First-principles data

r²SCAN+rVV10 gives the reaction MoCl5 → MoCl4* + Cl* at a full inhibitor layer of phenol (bound by phenol → C6H5O* + ½ H2; 2.7 per nm²), less one molecule per cell, on clean W(110) (cell footprint 1.48 nm²) a Bader charge on the reacting W atom in the transition state of 0.28 e, a Bader charge on the reacting Mo atom in the transition state of 1.21 e and a Bader charge on the reacting Cl atom in the transition state of -0.61 e.